DFT results

## COOH(a) → COH(a) + O(a) on the Rh(111) facet
rev-vdW-DF2 results
remark: not checked against measurements
energy change of the surface reaction, each species adsorbed on its own: -0.10 eV

## surface reaction AlH(CH3)2F_ads → AlH(CH3)F_ads + CH3_ads on RuAl(100), Al termination
r2SCAN+rVV10//rev-vdW-DF2 results
remark: this method puts whole depositions too far uphill
energy change of the surface reaction, each species adsorbed on its own: 0.15 eV

## hydroxylated rutile SnO2(110) with 4.7 on-top OH and 4.7 bridging OH per square nanometre, reaction O-H* + O-Sn(NMe2)3* → (O)2Sn(NMe2)2* + HNMe2 (later ligand exchange; following O-H* + Sn(NMe2)4 → O-Sn(NMe2)3* + HNMe2; the grafted Sn is bonded to one O and one OH of the surface), lateral cell area of 1.29 nm²
HSE06-D3(BJ)//r2SCAN+rVV10 results
remark: not checked against measurements; sensitive to the slab's thickness
reaction energy to separated products at the most favourable site found: 0.22 eV

## hydrogenated a-SiC containing 42 atom % H (Si40C44H60 supercell), reaction Si-Si + HCl → Si-Cl + H-Si of one molecule with one Si-Si bond, one bond selected for low TS energy, r = 2.4 Å, CN(attacked Si) = 3 C + 1 Si, CN(leaving Si) = 3 C + 1 Si, angles to the bond at the leaving atom 96°, 101° and 118°
PBE0-D3(BJ) on r2SCAN+rVV10 geometries results
remark: the same calculation in r2SCAN+rVV10 missed its lab check on reaction energies; the glass is a bond-switching model; other bonds change too
reaction energy relative to the gas-phase molecule and the pristine glass (negative = exothermic): -0.26 eV

## the reaction SiH2CH3* → SiHCH3* + H* on Si-terminated Mo5Si3(110)
r2SCAN+rVV10//rev-vdW-DF2 results
remark: not checked against measurements
energy change of the surface reaction, each species adsorbed on its own: -0.13 eV

## elementary step chain-C6* → CCCCC* + C* on Al3Ta(110) (Al termination), chain-C6: a chain of bare carbon atoms
r2SCAN+rVV10//rev-vdW-DF2 results
remark: not checked against measurements
energy change of the surface reaction, each species adsorbed on its own: 0.90 eV

## the reaction SiCl2* → SiCl* + Cl* on Ir(111)
RPBE//rev-vdW-DF2 results
remark: not checked against measurements
energy change of the surface reaction, each species adsorbed on its own: -0.14 eV

## amorphous Al2O3 surface with an OH density of 7.2 nm⁻², reaction [C6H6N]* + GaMe3 → Me* + [C6H6N]GaMe2 (GaMe3 = trimethylgallium) at a full inhibitor layer of aniline (bound by aniline + OH* → C6H6N* + H2O; 4.5 per nm²), slab cell with a surface area of 1.11 nm²
optB88-vdW//r2SCAN+rVV10 results
remark: not checked against measurements; one patch of a glass that a learned potential made; the slab has a lower form
overall energy change of reaction from isolated reactants to isolated products: 2.27 eV

## the reaction CH3CH2CH2CH2* → CH3CH2CH2CH* + H* on Ru/Si-terminated CsCl-type RuSi(110)
optB88-vdW//rev-vdW-DF2 results
remark: not checked against measurements
energy change of the surface reaction, each species adsorbed on its own: 0.54 eV

## otherwise hydrogen-covered Si0.75Ge0.25(001)-(2×1) surface, epitaxially strained to the Si lattice parameter (−1.0%), reaction Ge2H6(g) → GeH3* + GeH3* (dissociative adsorption; GeH3 goes to the Ge atom and GeH3 to the Si atom) at the two atoms of one dimer (bare Si and bare Ge), lateral cell area of 2.36 nm²
ωB97M-V//r2SCAN+rVV10 results
remark: not checked against measurements; one random arrangement of the alloy; other bonds change too; the product isn't quite the equation's
reaction energy from separated reactants to product: -1.18 eV

## CHNH(ads) → HCN(ads) + H(ads) on IrAl(110) with mixed Al/Ir termination
RPBE//rev-vdW-DF2 results
remark: not checked against measurements
energy change of the surface reaction, each species adsorbed on its own: 0.34 eV

## dissociation of MoOCl4* into MoCl4* and O* on Si-terminated hexagonal MoSi2(10-11)
rev-vdW-DF2 results
remark: this method puts whole depositions too far uphill; the surface itself rearranges
energy change of the surface reaction, each species adsorbed on its own: 0.04 eV

## disordered RuO2 layer on Ru(0001), with 3.8 OH per nm² (a model of ruthenium's native oxide), reaction HfCl4 → HfCl3* + Cl* at a full inhibitor layer of aniline (bound by aniline + OH* → C6H6N* + H2O; 3.8 per nm²), less one molecule per cell,, 1.57 nm² cell
rev-vdW-DF2//r2SCAN+rVV10 results
remark: not checked against measurements; its electronic state is in doubt; one patch of a glass that a learned potential made
reaction energy before product desorption, relative to the separated reactants: -2.41 eV

## H-free amorphous silicon oxycarbide with 9 at.% C (Si42C10O64 model), reaction Si-O + H2O → Si-OH + H-O of one molecule with one Si-O bond, mean value for 3 representative bonds
r2SCAN on r2SCAN+rVV10 geometries results
remark: the same calculation in r2SCAN+rVV10 missed its lab check on reaction energies; the glass is a bond-switching model; at some sites the attacked bond doesn't fully break
reaction energy relative to the gas-phase molecule and the pristine glass (negative = exothermic): 0.61 eV

## OH-containing amorphous SiO2 (OH/Si molar ratio 1/6, cell composition Si36O75H6), reaction Si-O + HF → Si-F + H-O of one molecule with one Si-O bond, attack at the Si of one SiO4 unit, 1.62 Å bond picked for low final-state energy, leaving O shared by 2 Si with a bridging angle of 138°
r2SCAN+rVV10 results
remark: this method missed its lab check on reaction energies; the glass is a bond-switching model
reaction energy relative to the gas-phase molecule and the pristine glass (negative = exothermic): -0.83 eV

## amorphous TiO2 surface with an OH density of 4.1 nm⁻², reaction O-[C4H12NSi]* + Hf(NMe2)4 → O-Hf(NMe2)3* + [C4H12NSi]NMe2* (Hf(NMe2)4 = tetrakis(dimethylamido)hafnium) at a full inhibitor layer of bis(dimethylamino)dimethylsilane (bound by SiMe2(NMe2)2 + H* → SiC4H12N* + C2H7N; 2.0 per nm²), less one molecule per cell,, slab cell with a surface area of 1.46 nm²
HSE06-D3(BJ)//r2SCAN+rVV10 results
remark: not checked against measurements; one patch of a glass that a learned potential made
reaction energy before product desorption, relative to the separated reactants: -1.41 eV